First-principles data

RhCo in P-6m2, No. 187, neutral vacant cobalt site, +2% biaxial strain in the (0001) plane, 36-atom supercell; GGA-PBEsol; average outward movement of the atoms coordinating the defect site: 0.004 Å; largest host-atom relaxation distance: 0.064 Å
Ta3TiC4 in Cmmm, neutral Ti-on-Ta antisite (site 2 of 2), 32-atom cell; r²SCAN; average outward movement of the atoms coordinating the defect site: -0.013 Å; largest host-atom relaxation distance: 0.024 Å